Simulation summary

- Ni3IrGe2 (space group Pmc2_1, #26), 193Ir Mössbauer spectrum: r2SCAN meta-GGA quadrupole splitting (QS) at the Ir site -0.92 mm/s, main component V_zz of the EFG tensor at Ir -5.90 ×10²¹ V/m², η of the EFG at Ir 0.30
- Hf4AuGeN2 (space group P-6m2), 197Au Mössbauer spectrum: r2SCAN meta-GGA quadrupole splitting (QS) at the Au site -5.33 mm/s, main component V_zz of the EFG tensor at Au -50.2 ×10²¹ V/m², η of the EFG at Au 0.00
- Nb4AuC2As (space group P-6m2, #187), 197Au Mössbauer spectrum: r2SCAN meta-GGA quadrupole splitting (QS) at the Au site -3.47 mm/s, main component V_zz of the EFG tensor at Au -32.7 ×10²¹ V/m², η of the EFG at Au 0.00
- IrPd2Zn8 (space group Immm, #71), 193Ir Mössbauer spectrum: r2SCAN meta-GGA quadrupole splitting (QS) at the Ir site -1.80 mm/s, main component V_zz of the EFG tensor at Ir -10.7 ×10²¹ V/m², η of the EFG at Ir 0.77